compound  space group  functional  result
ordered Ga₀.₂₅Al₀.₇₅As₀.₅Sb₀.₅  P4̄m2  PBEsol  compression modulus 62 GPa
Ge₂SiC  P3m1  PBEsol  DOS within ~0.2 eV of EF 0.204 states/eV per atom
gallium orthoniobate  F4̄3m  MACE-MPA-0 (machine-learned potential)  longitudinal wave speed cL in a polycrystal 6.413 km s⁻¹; polycrystalline transverse sound velocity 2.593 km s⁻¹; Debye temperature from elastic wave velocities 295.0 K
ordered CuInS₀.₅Te₁.₅  C2  PET-MAD-S 1.6 (machine-learned potential)  compression modulus 52 GPa
Al₂S₂Te  I4₁md  r2SCAN  low-frequency dielectric constant 7.3
Mg6Ir2Rh  P-3m1  r2SCAN  lattice constant a 4.489 angstrom; cell parameter along the c axis 8.420 angstrom; mass density 7.154 g/cm3; mean nearest-neighbor separation 2.627 angstrom
Ti₂MoNi  P4/mmm  rVV10  formation energy -0.27 eV/atom
SrPtGeSi₂  Fmm2  r2SCAN  cell volume per atom 19.2 A^3/atom